Calculated properties

Calculations on Rb3NaCe3Se8 (R-3m) with r2SCAN+rVV10 yield a closest Ce–Se contact distance of 2.83 angstrom, a closest Na–Se contact distance of 3.03 angstrom and a closest Rb–Se contact distance of 3.40 angstrom. With r²SCAN, we obtain for CaCo2AsP (I4mm) a closest Co–P contact distance of 2.20 angstrom, a closest Co–As contact distance of 2.32 angstrom and a closest Ca–As contact distance of 3.06 angstrom. Calculations on Na2MnI2Br2 (Cmmm) with r2SCAN+U+rVV10 yield a closest Mn–Br contact distance of 2.75 angstrom, a closest Mn–I contact distance of 2.92 angstrom and a closest Na–Br contact distance of 2.95 angstrom. With r2SCAN+rVV10, we obtain for Cs2TcBr5Cl (I4mm) a closest Tc–Cl contact distance of 2.37 angstrom, a closest Tc–Br contact distance of 2.52 angstrom and a closest Cs–Br contact distance of 3.73 angstrom.